Relaxed structures from a DFT study of Ir(CH2CHCHCH)Cp adsorbed on Ir(100)

They can include metastable forms and reference structures, such as a clean host or a free molecule. Learned potentials proposed many of the starting structures, and made any amorphous part.

A slab (C9H10Ir126), relaxed in rev-vdW-DF2 with the first 75 atoms held:
145
Lattice="13.643 0 0 0 13.643 0 0 0 25" pbc="T T F"
Ir 0 0 6
Ir 2.729 0 6
Ir 5.457 0 6
Ir 8.186 0 6
Ir 10.914 0 6
Ir 0 2.729 6
Ir 2.729 2.729 6
Ir 5.457 2.729 6
Ir 8.186 2.729 6
Ir 10.914 2.729 6
Ir 0 5.457 6
Ir 2.729 5.457 6
Ir 5.457 5.457 6
Ir 8.186 5.457 6
Ir 10.914 5.457 6
Ir 0 8.186 6
Ir 2.729 8.186 6
Ir 5.457 8.186 6
Ir 8.186 8.186 6
Ir 10.914 8.186 6
Ir 0 10.914 6
Ir 2.729 10.914 6
Ir 5.457 10.914 6
Ir 8.186 10.914 6
Ir 10.914 10.914 6
Ir 1.364 1.364 7.929
Ir 4.093 1.364 7.929
Ir 6.822 1.364 7.929
Ir 9.55 1.364 7.929
Ir 12.279 1.364 7.929
Ir 1.364 4.093 7.929
Ir 4.093 4.093 7.929
Ir 6.822 4.093 7.929
Ir 9.55 4.093 7.929
Ir 12.279 4.093 7.929
Ir 1.364 6.822 7.929
Ir 4.093 6.822 7.929
Ir 6.822 6.822 7.929
Ir 9.55 6.822 7.929
Ir 12.279 6.822 7.929
Ir 1.364 9.55 7.929
Ir 4.093 9.55 7.929
Ir 6.822 9.55 7.929
Ir 9.55 9.55 7.929
Ir 12.279 9.55 7.929
Ir 1.364 12.279 7.929
Ir 4.093 12.279 7.929
Ir 6.822 12.279 7.929
Ir 9.55 12.279 7.929
Ir 12.279 12.279 7.929
Ir 0 0 9.859
Ir 2.729 0 9.859
Ir 5.457 0 9.859
Ir 8.186 0 9.859
Ir 10.914 0 9.859
Ir 0 2.729 9.859
Ir 2.729 2.729 9.859
Ir 5.457 2.729 9.859
Ir 8.186 2.729 9.859
Ir 10.914 2.729 9.859
Ir 0 5.457 9.859
Ir 2.729 5.457 9.859
Ir 5.457 5.457 9.859
Ir 8.186 5.457 9.859
Ir 10.914 5.457 9.859
Ir 0 8.186 9.859
Ir 2.729 8.186 9.859
Ir 5.457 8.186 9.859
Ir 8.186 8.186 9.859
Ir 10.914 8.186 9.859
Ir 0 10.914 9.859
Ir 2.729 10.914 9.859
Ir 5.457 10.914 9.859
Ir 8.186 10.914 9.859
Ir 10.914 10.914 9.859
Ir 1.347 1.365 11.801
Ir 4.078 1.363 11.821
Ir 6.807 1.365 11.818
Ir 9.573 1.362 11.83
Ir 12.258 1.362 11.837
Ir 1.381 4.107 11.789
Ir 4.095 4.101 11.809
Ir 6.821 4.095 11.815
Ir 9.556 4.094 11.828
Ir 12.27 4.092 11.81
Ir 1.37 6.831 11.805
Ir 4.092 6.823 11.811
Ir 6.817 6.821 11.805
Ir 9.55 6.819 11.809
Ir 12.275 6.824 11.807
Ir 1.372 9.546 11.804
Ir 9.546 9.548 11.807
Ir 12.273 9.541 11.804
Ir 4.089 9.557 11.816
Ir 6.814 9.552 11.805
Ir 1.374 12.279 11.796
Ir 4.081 12.283 11.821
Ir 6.815 12.276 11.815
Ir 9.552 12.274 11.822
Ir 12.262 12.27 11.795
Ir 5.438 0 13.631
Ir 5.441 2.734 13.627
Ir 0.006 2.839 13.62
Ir 0.008 5.476 13.615
Ir 2.729 5.453 13.631
Ir 5.458 5.456 13.629
Ir 8.182 5.473 13.629
Ir 10.916 5.468 13.633
Ir 0 8.188 13.625
Ir 2.73 8.189 13.63
Ir 5.456 8.187 13.628
Ir 8.181 8.185 13.626
Ir 10.912 8.185 13.628
Ir 0 10.897 13.607
Ir 2.722 10.93 13.637
Ir 5.455 10.921 13.63
Ir 8.179 10.895 13.628
Ir 10.912 10.897 13.63
Ir 13.641 13.537 13.597
Ir 2.665 0.027 13.748
Ir 8.177 0.01 13.652
Ir 2.697 2.719 13.687
Ir 8.195 2.719 13.652
Ir 10.918 2.736 13.818
Ir 10.877 13.596 13.83
C 2.308 1.417 15.296
Ir 12.636 1.343 15.409
C 8.633 2.129 15.65
C 8.578 0.624 15.651
C 9.979 0.143 15.844
C 10.07 2.514 15.856
H 3.189 1.374 15.967
C 1.104 1.79 16.131
H 0.38 12.682 16.13
H 7.787 0.154 16.252
H 7.882 2.654 16.258
H 10.106 12.803 16.308
C 10.784 1.295 16.379
H 10.251 3.47 16.357
H 1.201 2.836 16.453
C 13.449 13.385 16.739
C 0.32 1.019 17.072
H 12.723 12.928 17.416
H 10.988 1.267 17.466
H 13.629 1.523 17.985

A slab (C9H10Ir126), relaxed in rev-vdW-DF2 with the first 75 atoms held:
145
Lattice="13.643 0 0 0 13.643 0 0 0 25" pbc="T T F"
Ir 0 0 6
Ir 2.729 0 6
Ir 5.457 0 6
Ir 8.186 0 6
Ir 10.914 0 6
Ir 0 2.729 6
Ir 2.729 2.729 6
Ir 5.457 2.729 6
Ir 8.186 2.729 6
Ir 10.914 2.729 6
Ir 0 5.457 6
Ir 2.729 5.457 6
Ir 5.457 5.457 6
Ir 8.186 5.457 6
Ir 10.914 5.457 6
Ir 0 8.186 6
Ir 2.729 8.186 6
Ir 5.457 8.186 6
Ir 8.186 8.186 6
Ir 10.914 8.186 6
Ir 0 10.914 6
Ir 2.729 10.914 6
Ir 5.457 10.914 6
Ir 8.186 10.914 6
Ir 10.914 10.914 6
Ir 1.364 1.364 7.929
Ir 4.093 1.364 7.929
Ir 6.822 1.364 7.929
Ir 9.55 1.364 7.929
Ir 12.279 1.364 7.929
Ir 1.364 4.093 7.929
Ir 4.093 4.093 7.929
Ir 6.822 4.093 7.929
Ir 9.55 4.093 7.929
Ir 12.279 4.093 7.929
Ir 1.364 6.822 7.929
Ir 4.093 6.822 7.929
Ir 6.822 6.822 7.929
Ir 9.55 6.822 7.929
Ir 12.279 6.822 7.929
Ir 1.364 9.55 7.929
Ir 4.093 9.55 7.929
Ir 6.822 9.55 7.929
Ir 9.55 9.55 7.929
Ir 12.279 9.55 7.929
Ir 1.364 12.279 7.929
Ir 4.093 12.279 7.929
Ir 6.822 12.279 7.929
Ir 9.55 12.279 7.929
Ir 12.279 12.279 7.929
Ir 0 0 9.859
Ir 2.729 0 9.859
Ir 5.457 0 9.859
Ir 8.186 0 9.859
Ir 10.914 0 9.859
Ir 0 2.729 9.859
Ir 2.729 2.729 9.859
Ir 5.457 2.729 9.859
Ir 8.186 2.729 9.859
Ir 10.914 2.729 9.859
Ir 0 5.457 9.859
Ir 2.729 5.457 9.859
Ir 5.457 5.457 9.859
Ir 8.186 5.457 9.859
Ir 10.914 5.457 9.859
Ir 0 8.186 9.859
Ir 2.729 8.186 9.859
Ir 5.457 8.186 9.859
Ir 8.186 8.186 9.859
Ir 10.914 8.186 9.859
Ir 0 10.914 9.859
Ir 2.729 10.914 9.859
Ir 5.457 10.914 9.859
Ir 8.186 10.914 9.859
Ir 10.914 10.914 9.859
Ir 1.355 1.369 11.796
Ir 4.088 1.362 11.811
Ir 6.824 1.368 11.807
Ir 9.54 1.368 11.805
Ir 12.271 1.377 11.81
Ir 1.361 4.084 11.82
Ir 4.092 4.09 11.819
Ir 6.819 4.095 11.813
Ir 9.55 4.097 11.81
Ir 12.277 4.093 11.817
Ir 1.364 6.822 11.805
Ir 4.099 6.815 11.804
Ir 6.825 6.82 11.809
Ir 9.551 6.822 11.81
Ir 12.275 6.823 11.807
Ir 4.092 9.55 11.819
Ir 6.821 9.547 11.809
Ir 9.553 9.547 11.806
Ir 1.364 9.559 11.843
Ir 12.296 9.569 11.837
Ir 1.374 12.273 11.82
Ir 4.099 12.267 11.813
Ir 6.822 12.278 11.806
Ir 9.546 12.276 11.801
Ir 12.286 12.281 11.822
Ir 2.752 0.021 13.648
Ir 5.461 0 13.626
Ir 10.883 0.005 13.614
Ir 2.727 2.723 13.648
Ir 5.464 2.726 13.627
Ir 8.187 2.731 13.63
Ir 10.906 2.732 13.631
Ir 0.001 5.459 13.63
Ir 2.728 5.463 13.626
Ir 5.457 5.457 13.634
Ir 8.186 5.457 13.63
Ir 10.913 5.46 13.633
Ir -0.001 8.157 13.633
Ir 2.736 8.162 13.627
Ir 5.458 8.181 13.63
Ir 8.187 8.186 13.628
Ir 10.916 8.186 13.632
Ir 5.477 10.912 13.629
Ir 8.186 10.914 13.627
Ir 10.886 10.916 13.631
Ir 8.177 13.641 13.627
Ir 13.601 0.01 13.665
Ir 13.637 2.746 13.68
Ir 2.763 10.924 13.686
Ir 13.616 10.9 13.752
Ir 1.393 1.263 15.582
C 13.606 13.33 15.663
C 1.103 10.927 15.829
C 2.538 11.189 15.78
C 0.021 11.866 15.827
H 2.849 12.2 16.061
H 12.717 0.089 16.17
H 0.823 9.924 16.164
H 3.368 3.467 16.285
H 3.144 10.415 16.265
H 12.744 11.466 16.27
C 2.678 2.748 16.723
H 0.749 3.905 16.828
H 3.972 0.93 17.005
C 1.296 2.991 17.047
C 3.005 1.409 17.13
C 1.828 0.829 17.702
C 0.77 1.819 17.659
H 13.396 1.688 18.017
H 1.75 13.471 18.118

A slab (C9H10Ir126), relaxed in rev-vdW-DF2 with the first 75 atoms held:
145
Lattice="13.643 0 0 0 13.643 0 0 0 25" pbc="T T F"
Ir 0 0 6
Ir 2.729 0 6
Ir 5.457 0 6
Ir 8.186 0 6
Ir 10.914 0 6
Ir 0 2.729 6
Ir 2.729 2.729 6
Ir 5.457 2.729 6
Ir 8.186 2.729 6
Ir 10.914 2.729 6
Ir 0 5.457 6
Ir 2.729 5.457 6
Ir 5.457 5.457 6
Ir 8.186 5.457 6
Ir 10.914 5.457 6
Ir 0 8.186 6
Ir 2.729 8.186 6
Ir 5.457 8.186 6
Ir 8.186 8.186 6
Ir 10.914 8.186 6
Ir 0 10.914 6
Ir 2.729 10.914 6
Ir 5.457 10.914 6
Ir 8.186 10.914 6
Ir 10.914 10.914 6
Ir 1.364 1.364 7.929
Ir 4.093 1.364 7.929
Ir 6.822 1.364 7.929
Ir 9.55 1.364 7.929
Ir 12.279 1.364 7.929
Ir 1.364 4.093 7.929
Ir 4.093 4.093 7.929
Ir 6.822 4.093 7.929
Ir 9.55 4.093 7.929
Ir 12.279 4.093 7.929
Ir 1.364 6.822 7.929
Ir 4.093 6.822 7.929
Ir 6.822 6.822 7.929
Ir 9.55 6.822 7.929
Ir 12.279 6.822 7.929
Ir 1.364 9.55 7.929
Ir 4.093 9.55 7.929
Ir 6.822 9.55 7.929
Ir 9.55 9.55 7.929
Ir 12.279 9.55 7.929
Ir 1.364 12.279 7.929
Ir 4.093 12.279 7.929
Ir 6.822 12.279 7.929
Ir 9.55 12.279 7.929
Ir 12.279 12.279 7.929
Ir 0 0 9.859
Ir 2.729 0 9.859
Ir 5.457 0 9.859
Ir 8.186 0 9.859
Ir 10.914 0 9.859
Ir 0 2.729 9.859
Ir 2.729 2.729 9.859
Ir 5.457 2.729 9.859
Ir 8.186 2.729 9.859
Ir 10.914 2.729 9.859
Ir 0 5.457 9.859
Ir 2.729 5.457 9.859
Ir 5.457 5.457 9.859
Ir 8.186 5.457 9.859
Ir 10.914 5.457 9.859
Ir 0 8.186 9.859
Ir 2.729 8.186 9.859
Ir 5.457 8.186 9.859
Ir 8.186 8.186 9.859
Ir 10.914 8.186 9.859
Ir 0 10.914 9.859
Ir 2.729 10.914 9.859
Ir 5.457 10.914 9.859
Ir 8.186 10.914 9.859
Ir 10.914 10.914 9.859
Ir 1.361 1.368 11.805
Ir 4.093 1.367 11.807
Ir 6.817 1.368 11.803
Ir 9.551 1.365 11.806
Ir 12.275 1.359 11.811
Ir 1.369 4.084 11.8
Ir 4.097 4.087 11.8
Ir 6.819 4.096 11.803
Ir 9.55 4.097 11.806
Ir 12.273 4.083 11.802
Ir 1.37 6.815 11.8
Ir 4.087 6.817 11.807
Ir 6.815 6.824 11.821
Ir 9.563 6.828 11.837
Ir 12.272 6.825 11.826
Ir 9.574 9.548 11.825
Ir 12.258 9.543 11.848
Ir 1.355 9.555 11.811
Ir 4.084 9.553 11.803
Ir 6.801 9.551 11.807
Ir 1.367 12.295 11.793
Ir 4.089 12.289 11.797
Ir 6.815 12.286 11.81
Ir 9.556 12.284 11.822
Ir 12.27 12.267 11.826
Ir 0.003 0.003 13.624
Ir 2.728 0.005 13.626
Ir 5.454 0.003 13.627
Ir 8.179 0.023 13.624
Ir 10.91 0.013 13.632
Ir 2.729 2.724 13.626
Ir 5.457 2.731 13.627
Ir 8.183 2.731 13.625
Ir 10.914 2.73 13.628
Ir 13.641 2.724 13.625
Ir 0.004 5.426 13.611
Ir 2.739 5.433 13.617
Ir 8.18 5.438 13.629
Ir 10.915 5.443 13.637
Ir 5.455 5.457 13.628
Ir 5.417 8.19 13.624
Ir 8.159 8.203 13.645
Ir 2.719 10.941 13.608
Ir 5.429 10.924 13.618
Ir 8.171 10.916 13.623
Ir 0.058 8.091 13.693
Ir 2.73 8.199 13.709
Ir 0.007 10.957 13.654
Ir 10.855 8.158 13.846
Ir 10.899 10.936 13.823
C 1.446 8.117 15.303
Ir 12.492 9.538 15.496
C 8.434 8.877 15.644
C 8.471 10.38 15.634
H 1.474 7.147 15.822
C 9.838 8.412 15.828
C 9.904 10.79 15.808
H 7.642 8.394 16.232
C 0.993 9.219 16.177
H 1.577 10.144 16.209
H 7.711 10.913 16.224
H 9.969 7.438 16.31
H 10.077 11.759 16.285
C 10.616 9.593 16.366
H 13.026 7.016 16.472
C 12.765 7.914 17.035
C 0.045 8.971 17.226
H 10.728 9.602 17.468
H 11.963 7.791 17.764
H 13.597 9.664 18.065

A slab (C9H10Ir126), relaxed in rev-vdW-DF2 with the first 75 atoms held:
145
Lattice="13.643 0 0 0 13.643 0 0 0 25" pbc="T T F"
Ir 0 0 6
Ir 2.729 0 6
Ir 5.457 0 6
Ir 8.186 0 6
Ir 10.914 0 6
Ir 0 2.729 6
Ir 2.729 2.729 6
Ir 5.457 2.729 6
Ir 8.186 2.729 6
Ir 10.914 2.729 6
Ir 0 5.457 6
Ir 2.729 5.457 6
Ir 5.457 5.457 6
Ir 8.186 5.457 6
Ir 10.914 5.457 6
Ir 0 8.186 6
Ir 2.729 8.186 6
Ir 5.457 8.186 6
Ir 8.186 8.186 6
Ir 10.914 8.186 6
Ir 0 10.914 6
Ir 2.729 10.914 6
Ir 5.457 10.914 6
Ir 8.186 10.914 6
Ir 10.914 10.914 6
Ir 1.364 1.364 7.929
Ir 4.093 1.364 7.929
Ir 6.822 1.364 7.929
Ir 9.55 1.364 7.929
Ir 12.279 1.364 7.929
Ir 1.364 4.093 7.929
Ir 4.093 4.093 7.929
Ir 6.822 4.093 7.929
Ir 9.55 4.093 7.929
Ir 12.279 4.093 7.929
Ir 1.364 6.822 7.929
Ir 4.093 6.822 7.929
Ir 6.822 6.822 7.929
Ir 9.55 6.822 7.929
Ir 12.279 6.822 7.929
Ir 1.364 9.55 7.929
Ir 4.093 9.55 7.929
Ir 6.822 9.55 7.929
Ir 9.55 9.55 7.929
Ir 12.279 9.55 7.929
Ir 1.364 12.279 7.929
Ir 4.093 12.279 7.929
Ir 6.822 12.279 7.929
Ir 9.55 12.279 7.929
Ir 12.279 12.279 7.929
Ir 0 0 9.859
Ir 2.729 0 9.859
Ir 5.457 0 9.859
Ir 8.186 0 9.859
Ir 10.914 0 9.859
Ir 0 2.729 9.859
Ir 2.729 2.729 9.859
Ir 5.457 2.729 9.859
Ir 8.186 2.729 9.859
Ir 10.914 2.729 9.859
Ir 0 5.457 9.859
Ir 2.729 5.457 9.859
Ir 5.457 5.457 9.859
Ir 8.186 5.457 9.859
Ir 10.914 5.457 9.859
Ir 0 8.186 9.859
Ir 2.729 8.186 9.859
Ir 5.457 8.186 9.859
Ir 8.186 8.186 9.859
Ir 10.914 8.186 9.859
Ir 0 10.914 9.859
Ir 2.729 10.914 9.859
Ir 5.457 10.914 9.859
Ir 8.186 10.914 9.859
Ir 10.914 10.914 9.859
Ir 1.376 1.349 11.835
Ir 4.077 1.375 11.798
Ir 6.826 1.367 11.808
Ir 9.54 1.358 11.815
Ir 12.278 1.367 11.8
Ir 1.359 4.093 11.806
Ir 4.089 4.103 11.801
Ir 6.82 4.102 11.803
Ir 9.553 4.088 11.806
Ir 12.277 4.091 11.809
Ir 1.363 6.824 11.809
Ir 4.091 6.821 11.797
Ir 6.828 6.818 11.801
Ir 9.551 6.818 11.808
Ir 12.282 6.813 11.8
Ir 9.55 9.548 11.806
Ir 12.282 9.545 11.797
Ir 1.37 9.552 11.817
Ir 4.091 9.559 11.815
Ir 6.836 9.559 11.825
Ir 1.372 12.283 11.838
Ir 4.089 12.281 11.822
Ir 6.84 12.268 11.827
Ir 12.278 12.278 11.798
Ir 9.526 12.262 11.852
Ir 10.913 0.004 13.624
Ir 13.607 0 13.631
Ir 8.185 2.733 13.628
Ir 10.914 2.724 13.629
Ir 13.638 2.727 13.629
Ir 2.724 2.761 13.626
Ir 5.453 2.759 13.609
Ir 8.187 5.444 13.625
Ir -0.001 5.457 13.627
Ir 2.728 5.463 13.625
Ir 5.456 5.471 13.626
Ir 10.914 5.454 13.627
Ir 8.192 8.142 13.621
Ir 2.732 8.172 13.627
Ir 5.452 8.181 13.615
Ir 10.928 8.174 13.622
Ir 13.641 8.186 13.627
Ir 5.469 10.869 13.636
Ir 10.96 10.903 13.616
Ir 13.631 10.909 13.622
Ir 2.711 0.036 13.745
Ir 8.196 0.016 13.676
Ir 5.432 0.085 13.674
Ir 2.742 10.893 13.686
Ir 8.297 10.82 13.934
Ir 6.633 12.369 15.451
C 5.107 0.09 15.75
C 2.985 11.187 15.776
C 2.704 12.621 15.824
C 3.641 0.062 15.854
H 8.274 8.891 16.047
C 8.036 9.959 15.962
C 9.045 10.998 15.989
H 10.117 10.791 16.083
H 3.998 10.902 16.082
H 1.694 12.889 16.15
H 5.51 1 16.226
H 3.223 0.988 16.267
H 2.218 10.573 16.264
C 6.845 10.518 16.66
C 8.433 12.151 16.703
H 5.964 9.917 16.882
H 8.99 13.055 16.946
C 7.227 11.716 17.371
H 6.735 12.167 18.231
